clean Mo(110) surface, surface Mo atom (bonded to H and 10 Mo, and to B of the adsorbate; 0.1 Å above the adsorbate-free surface's top heavy atom; one of 3 alike) beside the adsorbed product of the step BH3 → BH2* + H*, 0.89 nm⁻² coverage | r²SCAN ΔSCF on r²SCAN+rVV10 geometries (remark: its lab check passed, but had no case like this; the product may have lower forms) | core-level Mo 3d5/2 binding energy (from the Fermi level, calibrated to one measured line): 227.84 eV | core-level Mo 3d5/2 binding-energy shift (relative to the substrate's own line): -0.06 eV | initial-state part of the Mo 3d5/2 shift (relative to the substrate's own line): 0.00 eV | final-state (screening) part of the Mo 3d5/2 shift (relative to the substrate's own line): -0.06 eV